First-principles data

monoclinic Y3GeTe2 (space group C2/m, monoclinic), Hf substituting for Y (site 2 of 2), 1 out of 18 by HSE06 (remark: doubtful: it includes the strain energy of another functional's geometry) => substitution energy 2.1 eV
rhombohedral ordered Cd0.5Zn0.5O (space group R3m, rhombohedral), N substituting for O (next to 3 Cd and 1 Zn), 1 out of 16 by r²SCAN+rVV10 => substitution energy 4.7 eV
tetragonal AgAuGa2Se4 (silver gold gallium selenide) (space group I-4, tetragonal), Mg substituting for Ag, 1 out of 5 by r²SCAN+D3(BJ) => substitution energy -1.2 eV
tetragonal intermetallic Sc2CoAl8 (space group P4/mmm, tetragonal), Ti substituting for Sc, 1 out of 8 by optB86b-vdW (remark: doubtful: it includes the strain energy of another functional's geometry) => substitution energy 0.4 eV
2H-tungsten(IV) selenide, Al substituting for W, 1 out of 8 by PET-OMat-S+D3(BJ) (machine-learned potential) => substitution energy 2.1 eV
rhombohedral AsP3 (space group R3, rhombohedral), Si substituting for As, 1 out of 18 by HSE06 (remark: doubtful: it includes the strain energy of another functional's geometry) => substitution energy 1.0 eV
orthorhombic beryllium silicon nitride, Se substituting for N (site 2 of 2), 1 out of 32 by PBEsol (remark: doubtful: the cell isn't fully relaxed) => substitution energy 6.9 eV
CaZrCu2 (space group P4/mmm), Ta substituting for Zr, 1 in 8 by SevenNet-l3i5 (machine-learned potential) => substitution energy 0.8 eV
Ba3SiO (space group Imma), H substituting for O, 1 in 6 by HSE06 => substitution energy 5.0 eV
monoclinic ordered CdSe0.5Te0.5 (space group Cm, monoclinic), Zn substituting for Cd (site 3 of 4), 1 out of 16 by PET-OMat-S (machine-learned potential) => substitution energy 0.0 eV
tetragonal Cs3IrO4 (cesium iridium oxide) (space group I4/mmm, tetragonal), S substituting for O, 1 out of 16 by MACE-MPA-0 (machine-learned potential) => substitution energy 1.7 eV
CdGa5Al5O16 (space group Cm), Sn substituting for Ga (site 3 of 4), 1 in 5 by HSE06 (remark: doubtful: it includes the strain energy of another functional's geometry) => substitution energy 3.4 eV
tetragonal Zr4GaSb (zirconium gallium antimonide) (space group P4/mcc, tetragonal), Hg substituting for Ga, 1 out of 4 by AM05 (remark: doubtful: it includes the strain energy of another functional's geometry) => substitution energy 1.0 eV
orthorhombic intermetallic NbPt2 (space group Immm, orthorhombic), In substituting for Pt, 1 out of 18 by LAK (remark: doubtful: it includes the strain energy of another functional's geometry) => substitution energy 0.9 eV
rhombohedral TlCu2InCl6 (thallium copper indium chloride) (space group R-3, rhombohedral), Ge substituting for In, 1 out of 4 by HSE06 (remark: doubtful: it includes the strain energy of another functional's geometry) => substitution energy 2.4 eV
triclinic RhSi3As2 (space group P1, triclinic), Ni substituting for Rh (site 1 of 2), 1 out of 6 by PBEsol => substitution energy 1.3 eV
orthorhombic plumbic oxide (PbO2) (space group Pnma, orthorhombic), Ga substituting for Pb, 1 out of 8 by HSE06 (remark: doubtful: it includes the strain energy of another functional's geometry) => substitution energy 0.2 eV
tetragonal ordered Mg0.75Cd0.25Te (space group P-4m2, tetragonal), Sb substituting for Te (next to 2 Cd and 2 Mg), 1 out of 16 by AM05 (remark: doubtful: it includes the strain energy of another functional's geometry) => substitution energy 2.0 eV
In6Al2P5As3 (space group P1), Sn substituting for P (site 3 of 5), 1 in 10 by HSE06 (remark: doubtful: it includes the strain energy of another functional's geometry) => substitution energy 2.0 eV
monoclinic Mg2AgInSe4 (magnesium silver indium selenide) (space group Cm, monoclinic), Pb substituting for Ag, 1 out of 4 by r2SCAN => substitution energy 0.8 eV
tetragonal HgAt2 (space group P42/nmc, tetragonal), Li substituting for Hg, 1 out of 8 by rVV10 => substitution energy -1.2 eV
trigonal CaMg5As4 (calcium magnesium arsenide) (space group P-3m1, trigonal), Al substituting for Mg (site 1 of 3), 1 out of 35 by HSE06 (remark: doubtful: it includes the strain energy of another functional's geometry) => substitution energy 2.0 eV
tetragonal Hf3Ge2 (hafnium germanide) (space group P4/mbm, tetragonal), Pd substituting for Ge, 1 out of 12 by HSE06 (remark: doubtful: it includes the strain energy of another functional's geometry) => substitution energy 1.0 eV
rhombohedral MgCd5ZnTe7 (magnesium cadmium zinc telluride) (space group R3m, rhombohedral), S substituting for Te (site 5 of 7), 1 out of 21 by vdW-DF-C09 (remark: doubtful: it includes the strain energy of another functional's geometry) => substitution energy -0.9 eV